r²SCAN+rVV10 shifted to the HSE06 gap predicts that C6H9N3OS (space group P21/c) has a long-wavelength index of refraction of 1.82, an electronic dielectric constant of 3.31, a 589 nm refractive index of 1.88, a long-wavelength birefringence of 0.223, a 589 nm birefringence of 0.271 and an Abbe number Vd of 19.

r²SCAN+rVV10 shifted to the HSE06 gap predicts that TlIn₂GaBr₄ (space group P2/m, #10) has a long-wavelength index of refraction of 2.41, an electronic dielectric constant of 5.79, a 589 nm refractive index of 2.73, a long-wavelength birefringence of 0.004, a 589 nm birefringence of 0.017 and a direct absorption onset at α = 1 μm⁻¹ of 1.93 eV.

r²SCAN+rVV10 shifted to the HSE06 gap gives C₁₂H₁₈Br₄ (space group Cc, #9) a long-wavelength index of refraction of 1.73, an electronic dielectric constant of 2.99, a 589 nm refractive index of 1.75, a long-wavelength birefringence of 0.047, a 589 nm birefringence of 0.052 and an Abbe number Vd of 41.

r²SCAN shifted to the HSE06 gap predicts that Ba₂GeO₂S₂ (space group P2₁/m, #11) has a long-wavelength index of refraction of 2.02, an electronic dielectric constant of 4.10, a 589 nm refractive index of 2.08, a long-wavelength birefringence of 0.133, a 589 nm birefringence of 0.153 and an Abbe number Vd of 27.